Simulation summary

* tetragonal SnAg$_2$Br$_4$ (I4/mmm): r2SCAN+rVV10 ρ 5.60 g/cm³, energy relative to competing phases 41 meV per atom, crystal binding energy relative to isolated atoms 2.81 eV atom⁻¹
* Mg3ZnO4 (Pm-3m), (110) surface: r²SCAN surface energy per unit area 1.61 J m-2
* (100)-oriented gamma-dicalcium silicate surface (Pnma): band alignment in G0W0 (on r2SCAN's bands) E$_{vac}$ − E$_{VBM}$ (G0W0, lowest-energy surface) 6.57 eV, E$_{vac}$ − E$_{CBM}$ (G0W0, most stable face) -0.71 eV
* (102)-oriented orthorhombic CoReB$_4$ surface (Pmma), no spin: PBEsol surface energy per unit area 2.77 J m-2
* tetragonal Na$_2$Ca$_3$B$_2$N$_6$C (P4$_2$/nnm): r2SCAN0 formation energy -1.06 eV atom⁻¹
* BaSi4O9 (Ama2), carriers: electrons: HSE06 with spin-orbit coupling where it matters, over all directions m$_e$* 0.50 m_0
* tetragonal CdB$_{14}$As$_4$P$_{12}$ (P$\bar{4}$2m): PBEsol formation energy -0.33 eV atom⁻¹
* triclinic MgRb$_4$O$_3$ (P$\bar{1}$): r2SCAN+rVV10 ρ 4.26 g/cm³, energy relative to competing phases 34 meV per atom, crystal binding energy relative to isolated atoms 3.28 eV atom⁻¹
* Na5Bi6Te12 (R-3m): r2SCAN+rVV10 net magnetic moment μ 0.00 Bohr magnetons per atom
* Sb(N3)3 (R-3), (10-11) surface: r2SCAN+rVV10 surface energy per unit area 0.18 J m-2
* orthorhombic VBaO$_3$Cl (Pnma): r2SCAN+rVV10 elastic shear modulus 30 GPa, E 78 GPa
* tetragonal GeSi$_2$P$_4$ (I4/m): r²SCAN formation energy -0.10 eV atom⁻¹